Crystal	Symmetry	System	Functional	Remark	Result
HfO2(-111) (monoclinic, hydroxylated, 2.3 terminal OH nm⁻² + 2.3 bridging OH nm⁻²)	-	C atom (in C4H11HfN2; bonded to 2 H, N and Hf) of the adsorbed product of the step O-Hf(NMe2)3* → O-Hf(NMe2)(NMeCH2)* + HNMe2 (earlier: Hf(NMe2)4 binds at O-H and loses NMe2 as HNMe2), coverage 0.76 per nm²	r2SCAN ΔSCF on r2SCAN+rVV10 geometries	not checked against measurements; the product may have lower forms	carbon 1s core-electron binding-energy shift relative to C bonded to 3 H and N in gaseous Hf(NMe2)4, averaged over 8 such atoms -2.33 eV; initial-state C 1s chemical shift relative to C bonded to 3 H and N in gaseous Hf(NMe2)4, averaged over 8 such sites -0.57 eV; ΔBE_final(C 1s) vs. gas-phase TDMAHf, C with 3 H and N neighbours, mean over 8 such atoms -1.76 eV
O at an interstitial site in amorphous In-Zn oxide (In:Zn = 5:1 at. ratio)	-	at a site where it rests at charge 0 as a peroxide ion, with O bonded to In at 2.31 Å, In at 2.36 Å, In at 2.42 Å, and O bonded to Zn at 2.06 Å, In at 2.20 Å, In at 2.39 Å	HSE06 (relaxed in HSE06)	a learned potential made the glass; not checked against measurements, and a related check on crystals missed; one site in one model; a lower form of another sort isn't counted	effective correlation energy U -1.12 eV
rutile titanium(IV) oxide	P42/mnm, #136	V_O-Ga_Ti pair, charge 0, spin 1/2, about C1 symmetry, nucleus: Ti with 6 O at 1.84 to 2.06 Å, 2.82 Å from the atom with the most spin	HSE06 hybrid DFT	hardly checked against measurements for such a metal; the defect's images may have set the spin's place; the orbital term is left out, and may be large	⁴⁷Ti anisotropic hyperfine coupling b (A∥ = a + 2b) -1.23 MHz
Si nitride Si-N bond cleavage by HF2⁻ (Si(OH)3-NHSiH3 cluster, aqueous phase)	-	1 further explicit water, etchant at 1 mol/L, associative path	LC-ωPBE-D3(BJ)/SMD//B3LYP-D4	this method missed its lab check; with so few waters the separated reactants lie too high, so the etchant seems too reactive	ΔG(separated reactants → product complex) at 25 °C -14.6 kJ/mol
CH2OH/Rh(211) with 1.7 EtCp nm⁻² preadsorbed	-	1.78 nm² cell	r2SCAN+rVV10//rev-vdW-DF2	the same calculation in rev-vdW-DF2 missed its lab check on clean surfaces; the slab's lower magnetic state isn't used; the clean surface's cell may differ in width	adsorption energy relative to that on the clean surface (positive = destabilized) 0.09 eV
4H-SiC slab with a bare (11-20) face	-	C atom (in C5H7O2; bonded to H and 2 C, and to C of the surface) of reacted acetylacetone (enol) (split into C5H7O2 (on C and Si) and H (on C)), coverage 0.93 per nm²	PBEsol ΔSCF on r2SCAN+rVV10 geometries	not checked against measurements; other products may be lower	C 1s XPS chemical shift vs. C bonded to H and 2 C in the free acetylacetone (Hacac) molecule -0.38 eV
p(2×2)-O/Ir(111) (0.25 ML, fcc hollow)	-	surface Ir atom (bonded to 9 Ir, and to Cl of the adsorbate; 1.2 Å below the adsorbate-free surface's top heavy atom; one of 2 alike) beside intact adsorbed MoCl5, coverage 0.98 per nm²	r2SCAN+rVV10	may be in another magnetic state; at best metastable, as a reacted form is lower; a bond of the surface opens	length of the shortest iridium–iridium bond 2.68 angstrom; maximum Ir–Ir bond length 2.75 angstrom; r(Ir_surf–Cl_ads) 2.36 angstrom
wolfram	Im-3m, #229	O atom adsorption on the (110) surface, unreconstructed, with the step along [1-11], on the vicinal (5 4 -1) surface with terraces 11.6 Å wide, one O per 8.2 Å of step	DFT (PBEsol)	the same calculation in r2SCAN+rVV10 missed its lab check	step-edge binding energy E_b (most favourable terrace site to most favourable step site, positive for attraction to the step) 0.28 eV; step energy change Δβ per unit length (O moved from terrace to step) -34 meV/Å; dilute-limit Boltzmann estimate of log10(best step site occupancy/best terrace site occupancy) at 25 °C 4.7; dilute-limit Boltzmann estimate of log10(best step site occupancy/best terrace site occupancy) at 200 °C 2.9; dilute-limit Boltzmann estimate of log10(best step site occupancy/best terrace site occupancy) at 400 °C 2.1